DFT-r2SCAN predicts that an O atom (bonded to 3 In and 1 Ga at 1.90 to 2.34 Å) in non-crystalline In–Ga–Zn oxide with [In]:[Ga]:[Zn] = 2:3:1 (defect-free, melt-quenched sample 3) (remark: such values missed their lab check; a learned potential made the glass) has a C_Q (e²qQ/h) of ¹⁷O of 2.57 MHz and a η$_Q$ of 0.85.
LAK on r2SCAN geometries predicts that an O atom (bonded to 2 Ga and 1 Zn; 3.37 Å from the defect) at interstitial H (charge +1; as a hydroxyl; nearest metals Ga at 2.4 Å, Ga at 2.4 Å, Ga at 2.8 Å, Zn at 2.9 Å and Ga at 3.0 Å) in a-Ga-Zn-O (cation ratio Ga:Zn = 5:1) (remark: such values missed their lab check; a learned potential made the glass) has a C_Q (e²qQ/h) of ¹⁷O of 4.70 MHz.